{"compound": "NbPtIn", "space_group": "#189", "method": "MACE-MPA-0 (machine-learned potential)", "remark": "without LO-TO splitting", "top optical phonon [cm⁻¹]": 185}
{"compound": "CaSnCl6", "space_group": "#148", "system": "cell parameters taken from CaTiCl6", "method": "r²SCAN", "computed smallest direct gap [eV]": 3.464}